{"formula": "diamond cubic Si", "sg": "Fd-3m", "case": "Au on Si's site next to Bi on Si's site, net spin 3 μB at charge +1 and 2 μB at charge 0, in a metastable form at charge 0", "xc": "DFT-r2SCAN", "remark": "the spin is unsure; a lower electronic state was found; such values missed their lab check", "Franck–Condon shift dFC in charge state +1, from the geometry of charge state 0 [eV]": 0.08, "Huang-Rhys parameter for charge state +1, from the relaxed geometry of charge state 0": 6.7, "ħΩ (charge +1, +1/0 configuration coordinate) [meV]": 11, "Franck–Condon shift dFC in charge state 0, from the geometry of charge state +1 [eV]": 0.07, "Huang-Rhys parameter for charge state 0, from the relaxed geometry of charge state +1": 6.6, "ħΩ (charge 0, +1/0 configuration coordinate) [meV]": 11}
{"formula": "Ta", "sg": "Im-3m", "case": "randomly placed Ge atoms on Ta sites, 3.0 per 100 lattice sites", "xc": "DFT-PBEsol", "volumetric mass density [g/cm³]": 16.9, "relative volume difference from the pristine crystal with the same number of sites (uncertain by 0.5 percentage points or more) [%]": -0.4}
{"formula": "a single Fe adatom at a B step (with a triangular microfacet) of Ru(0001)", "xc": "transition-state theory on RPBE with PBEsol's prefactor", "remark": "the same calculation in r2SCAN+rVV10 missed its lab check on barriers", "hop frequency per pathway on the terrace at 25 °C [s⁻¹]": 1.9e+08, "hop frequency per pathway on the terrace at 100 °C [s⁻¹]": 1.3e+09, "hop frequency per pathway on the terrace at 250 °C [s⁻¹]": 1.2e+10, "hop frequency per pathway on the terrace at 400 °C [s⁻¹]": 4.1e+10}
{"formula": "gas-phase formation of WO(CH3O)4 and HCl from WO(CH3O)3Cl and CH3OH by protonolysis", "xc": "ωB97M-V//ωB97X-D3(BJ)", "quantum tunnelling correction factor at 100 °C from the Eckart model for the highest transition state": 1, "quantum tunnelling correction factor at 200 °C from the Eckart model for the highest transition state": 1, "quantum tunnelling correction factor at 300 °C from the Eckart model for the highest transition state": 1, "quantum tunnelling correction factor at 400 °C from the Eckart model for the highest transition state": 1}
{"formula": "gas-phase dissociation Mg(EtCp)F → MgF + EtCp", "xc": "PBE0-D3(BJ)//ωB97X-D3(BJ)", "remark": "not checked against measurements", "D_0 [eV]": 3.33}
{"formula": "monoclinic hafnium(IV) oxide", "sg": "P2_1/c, #14", "case": "nearest-neighbor Ca_Hf–N_O pair, charge +2, spin 1/2, on the O site with 3 Hf at a mean 2.08 Å, about C1 symmetry, nucleus: O with 1 N at 1.35 Å, 2 Hf at 2.17 to 2.55 Å and 1 Ca at 2.26 Å, 1.35 Å from the atom with the most spin", "xc": "PBEsol on HSE06 geometries", "isotropic part of the ¹⁷O hyperfine tensor [MHz]": -6.41, "anisotropic ¹⁷O hyperfine coupling constant b (A∥ = a + 2b) [MHz]": -28.3, "CQ(¹⁷O) [MHz]": -11.2, "spin density integrated over the atom's Voronoi cell [electrons]": 0.164}
{"formula": "AlN (aluminium nitride)", "case": "nearest-neighbor Ca_Al–V_N pair, net spin 1 μB at charge +1 and 0 μB at charge 0", "xc": "DFT-HSE06", "mass-weighted displacement ΔQ between charge states +1 and 0 [amu^½ Å]": 3.42, "maximum displacement of any atom between the q = +1 and q = 0 geometries [angstrom]": 0.52}
{"formula": "the reaction SiH3N(CH3)2* → N(CH3)2* + SiH3* on Si-terminated MnP-type RhSi(011) (axes b < a < c) precovered with 10.1 F per nm²", "case": "1.58 nm² cell", "xc": "harmonic transition-state theory on RPBE//rev-vdW-DF2", "remark": "the layer has a lower arrangement that the search missed; the barrier may be far too high, as the path may not begin at the reactant's lowest pose; the surface itself rearranges; counts from the reactant's rearranged layer; the top may be too high, as its layer is in a higher form than the reactant's; may include a further rebuilding of the surface; any barrier to entering the layer is left out; only an estimate, as no saddle converged; may be too fast, as any rise to the separated fragments isn't counted; further bonds break past the saddle", "log10 of the reactive uptake coefficient at 300 °C, excluding site blocking by the layer": -11.9}
{"formula": "monoclinic zirconium(IV) oxide", "sg": "P2_1/c, #14", "case": "nearest-neighbor C_O–La_Zr pair, charge 0, spin 1/2, on the O site with 4 Zr at a mean 2.21 Å, about C1 symmetry, nucleus: Zr with 6 O at 2.03 to 2.22 Å and 1 C at 2.54 Å, 2.54 Å from the atom with the most spin", "xc": "PBEsol on HSE06 geometries", "remark": "the isotropic part lacks core polarization", "Zr-91 spin-dipolar hyperfine constant A_dip (A∥ = A_iso + 2A_dip) [MHz]": -11.4}
{"formula": "gas-phase abstraction pathway from Al(C2H5)3 + NH2 to Al(C2H4)(C2H5)2 + NH3", "xc": "ωB97M-V//ωB97X-D3(BJ)", "reaction enthalpy ΔHr (298 K) [kJ/mol]": -87.4, "molar Gibbs energy change on reaction at 100 °C and a pressure of 1 bar [kJ/mol]": -85.2, "molar Gibbs energy change on reaction at 200 °C and a pressure of 1 bar [kJ/mol]": -85.4, "molar Gibbs energy change on reaction at 300 °C and a pressure of 1 bar [kJ/mol]": -85.8, "molar Gibbs energy change on reaction at 400 °C and a pressure of 1 bar [kJ/mol]": -86.2}
{"formula": "amorphous AlOF model", "case": "ligand transfer F* + HCOOH → HCOO* + HF, which hands HCOO to a top Al atom (originally bonded to 4 F and 2 O), 1.39 nm² cell", "xc": "HSE06-D3(BJ)//r²SCAN+rVV10", "remark": "not checked against measurements; one site of one small amorphous model; other bonds change too; the product has a lower form; the starting site has a lower form", "overall reaction energy, separated reactants to separated products [eV]": 1.40, "energy of the desorbed gaseous product relative to its adsorbed state [eV]": 1.72}
{"formula": "splitting of surface-bound CH3Cl into surface-bound CH3 and one chlorine adatom on the molybdenum/silicon-terminated (110) face of tetragonal MoSi2", "xc": "harmonic transition-state theory on optB88-vdW//rev-vdW-DF2", "remark": "the same calculation in rev-vdW-DF2 missed its lab check on barriers", "log10(kf/s⁻¹) at 200 °C": 7.6, "log10(kf/s⁻¹) at 300 °C": 8.8, "log10(kf/s⁻¹) at 400 °C": 9.6, "log10 kb (s⁻¹ per site, unit coverages) at 300 °C": -1.2, "log10 of the reactive sticking coefficient at 300 °C": -0.4}
{"formula": "an adatom of Au on free-standing monolayer WSi2N4", "xc": "rev-vdW-DF2", "remark": "not checked against measurements", "binding energy of the free neutral atom to the sheet (positive if bound) [eV]": 0.43}
{"formula": "Q³ α-cristobalite SiO2(101) surface (4.9 SiOH nm⁻²)", "case": "band of the antisymmetric Ru-C stretch of CH bonded to two C and Ru (one mode per cell) at the reacting site before the step O-Ru(EtCp)* + N2H4 → O-Ru(NHNH2)* + EtCpH (earlier: Ru(EtCp)(dmpd) binds at O-H and loses dmpd as Hdmpd; dmpd = 2,4-dimethylpentadienyl), 1.6 nm² cell", "xc": "r²SCAN+rVV10", "remark": "such values missed their lab check in r2SCAN+rVV10; less sure, as it couples to atoms that were held", "harm. freq. [cm-1]": 502}
{"formula": "cubic scandium sesquioxide", "case": "point defect Ar_i", "xc": "DFT-HSE06", "remark": "the carriers may be the host's own; a lower state may be missing; the guest may have taken a host atom's site; the host's gap may be too narrow; this method missed its lab check", "ε(2+/0) − Ev [eV]": 1.43, "Ec − ε(2+/0) [eV]": 4.28}
{"formula": "exit-channel complex of the gas-phase Ti(CH3)Cl3 + AlI3 → Ti(CH3)Cl2I + AlClI2 ligand exchange", "case": "singlet", "xc": "PW6B95-D3(BJ)//ωB97X-D3(BJ)", "remark": "not checked against measurements", "enthalpy relative to the separated reactants at 298 K [kJ/mol]": -68.5}
{"formula": "Si3N4 on Si(001)", "case": "N vacancy with added 2 F (charge +1; 0.2 Å into the Si from the interface; nearest its centre are F at 1.2 Å, F at 1.3 Å and Si at 2.3 Å) in a stack", "xc": "PBEsol on HSE06 geometries", "remark": "atoms' shifts narrowly missed their lab check; one small model of the interface", "defect-induced initial-state Si 2p CLS of a single atom at 3.9 Å from the centre of the defect [eV]": 0.24, "defect-induced initial-state N 1s CLS of a single atom at 4.0 Å from the centre of the defect [eV]": 0.31, "defect-induced initial-state Si 2p CLS of a single atom at 4.0 Å from the centre of the defect [eV]": 0.37, "defect-induced initial-state Si 2p CLS of a single atom at 4.1 Å from the centre of the defect [eV]": 0.08}
{"formula": "lateral P transport along the coincidence interface of the (111) face of Ir with the Si-terminated (111) face of 3C-SiC", "case": "matched at 4:3 surface cells, rotated by 30°, SiC strained by 1.9% and 1.9%", "xc": "DFT-PBEsol", "remark": "the same calculation in r2SCAN missed its lab check; an idealized interface", "ΔE for moving the solute from its most stable bulk Ir site to the segregation site (negative = downhill) [eV]": -1.15}
{"formula": "oxygen vacancy near the a-La2O3/a-HfO2 interface", "case": "5.8 Å into the amorphous La2O3 from interface 2, at a site bonded to 4 La", "xc": "DFT-r2SCAN", "remark": "one site in one model; the glass itself may hold the carrier; a lower electronic state wasn't relaxed; includes a wider rearrangement of the stack; not converged with the cell's size; the same calculation in HSE06 missed its lab check", "E(+1/0) − EV, with EV of amorphous La2O3 [eV]": 3.06}
{"formula": "amorphous SiBCN with 8% H (modelled as Si28B24N54C8H10)", "case": "reaction Si-C + CH3OH → Si-OCH3 + H-C of one molecule with one Si-C bond, at one 1.93 Å bond picked for a low transition state, with the attacked Si bonded to 3 N and 1 C, and the leaving C to 2 B and 2 Si at angles of 95°, 112° and 129° to the bond", "xc": "PBE0-D3(BJ) on r²SCAN+rVV10 geometries", "remark": "not checked against measurements; the glass is a bond-switching model; this glass's gap and easiest reactions may be those of defects", "energy of the unreacted molecule adjacent to the bond vs. the isolated molecule and guest-free glass [eV]": -0.36}
{"formula": "alpha-Al2O3", "sg": "R-3c", "case": "vanadium (V, which isn't a vacancy) on Al's site, net spin 1 μB at charge +1 and 2 μB at charge 0", "xc": "DD-r²SCAN", "remark": "such barriers missed their lab check, and real ones can be far lower", "Marcus barrier height for hole trapping at the defect with charge 0 [eV]": 0.68}
{"formula": "bixbyite In2O3", "sg": "Ia-3", "case": "Ga on In's site, S6-symmetric In site, charge +2", "xc": "PBEsol (partly with r²SCAN force constants) + T-matrix", "remark": "not checked against measurements; the defect's scattering is probably a little low; a charged defect's resonance can depend on the cell's size; rough, as an atom is too loosely held to be harmonic", "ν_res, lowest resonant scattering frequency of phonons, sharp or broad, from phase shifts [THz]": 2.1}
{"formula": "Co", "sg": "P63/mmc", "case": "Ti on Co's site at the prismatic ⟨a⟩ edge dislocation, Burgers vector 1/3⟨11-20⟩, line along [0001], glide plane (1-100), one defect per 8.2 Å of line", "xc": "RPBE", "shortest bond length of Ti at the dislocation core [angstrom]": 2.48, "Löwdin charge on Ti at the dislocation core [e]": 0.19, "Hirshfeld μ(Ti), core site [μ_B]": 0.83, "distance from the dislocation core center to the most stable site [angstrom]": 1.4, "excess Voronoi volume of its most stable site in the clean dislocation core [%]": 18.3}
{"formula": "wurtzite ZnO", "sg": "P63mc", "case": "C on O's site, net spin 3 μB at charge +1 and 2 μB at charge 0", "xc": "HISS", "remark": "one charge is never the lowest (negative U); such values missed their lab check", "emission bandwidth at 0 K for hole capture by a center of charge 0 [eV]": 0.40}